Calculated properties

Mg2Zn5STe6 [Cm] / r²SCAN / effective mass of electrons 0.18 m_e
CdMnSe2 [Cm], +0.8% biaxial strain in the (001) plane / GGA-PBEsol / effective mass of electrons 0.15 m_e